Computed values

When the reaction S-S + CH3OH → S-OCH3 + H-S of one molecule with one S-S bond in amorphous GeS2 (at one 2.06 Å bond picked for a low transition state, with the attacked S bonded to 1 S and 1 Ge, and the leaving S to 1 S and 1 Ge at an angle of 100° to the bond, at the transition state) is calculated with r2SCAN+rVV10 (remark: a learned potential made the glass; other bonds change too; the highest of 2 saddles; a higher saddle may lie on the way), the Bader charge of the attacked S is -0.30 e, the Bader charge of the leaving S is -0.24 e, the Bader charge of the molecule's O is -1.18 e and the Bader charge of the transferred H is 0.35 e.